First-principles data

At the DFT-HSE06 level, an N dangling bond (backed by two Si and one Ga) with added F near the interface of Si3N4 on the polar faces of GaN (1.4 Å into the amorphous Si3N4 from interface 1, the Ga face, (0001), of GaN against Si3N4) (remark: one site in one model; the site was built around H, so may be tight; a lower structure may be missing; not checked against measurements) shows a passivation reaction energy (negative if exothermic) exchanging atoms with F2 molecules (Fermi level at mid-gap of GaN) of -0.44 eV and a passivation reaction energy (negative if exothermic) from HF, releasing 1/2 H2 (Fermi level at mid-gap of GaN) of 2.46 eV.
According to DFT-r2SCAN, a near-interface V_O–F defect in the m-HfO₂(001)/a-SiO₂ stack (within non-crystalline SiO₂, 6.2 Å from interface no. 1) (remark: one site in one model; not checked against measurements) has a passivation reaction energy (negative if exothermic) exchanging atoms with F2 molecules (Fermi level at mid-gap of monoclinic HfO2) of -4.37 eV and a passivation reaction energy (negative if exothermic) from HF, releasing 1/2 H2 (Fermi level at mid-gap of monoclinic HfO2) of -1.55 eV.
According to DFT-HSE06, a Ge dangling bond (backed by two Si and one Ge) with added F near the interface of SiO2 on relaxed Si0.5Ge0.5(001) (0.6 Å into the Si0.5Ge0.5 from interface 2) (remark: one site in one model; the site was built around H, so may be tight; a lower structure may be missing; not checked against measurements) has a passivation reaction energy (negative if exothermic) exchanging atoms with F2 molecules (Fermi level at mid-gap of Si0.5Ge0.5) of -3.82 eV and a passivation reaction energy (negative if exothermic) from HF, releasing 1/2 H2 (Fermi level at mid-gap of Si0.5Ge0.5) of -0.91 eV.
According to HISS, an O vacancy with added 2 F near the interface of Al-doped HfO2/SiO2 on Si(001) (0.5 Å into the amorphous SiO2 from interface 2, the first interface of SiO2 with HfO2) (remark: one site in one model; not checked against measurements) has a passivation reaction energy (negative if exothermic) exchanging atoms with F2 molecules (Fermi level at mid-gap of Si) of -9.02 eV and a passivation reaction energy (negative if exothermic) from 2 HF, releasing H2 (Fermi level at mid-gap of Si) of -2.94 eV.
At the HISS level, an indium dangling bond with two P neighbours and one O neighbour plus an added F atom, near an Al₂O₃/InP(001) (In-terminated) interface (0.4 Å into the InP from interface 1, its upper cation-terminated (001) face against Al₂O₃) (remark: one site in one model; includes a wider rearrangement of the stack; the site was built around H, so may be tight; a lower structure may be missing; the passivant also bonds to other atoms; not checked against measurements) shows a passivation reaction energy (negative if exothermic) exchanging atoms with F2 molecules (Fermi level at mid-gap of InP) of -3.89 eV and a passivation reaction energy (negative if exothermic) from HF, releasing 1/2 H2 (Fermi level at mid-gap of InP) of -0.85 eV.